DFT results

cubic CdTe, zirconium at the cadmium position (Zr_Cd), charge +2 / r²SCAN (remark: such values missed their lab check, which had only other elements) / initial-state Te 3d core-level shift (CLS) in binding energy vs. pristine bulk, mean over 4 atoms 2.8 Å from the defect centre: 0.76 eV / initial-state Cd 3d core-level shift (CLS) in binding energy vs. pristine bulk, mean over 12 atoms 4.7 Å from the defect centre: 0.58 eV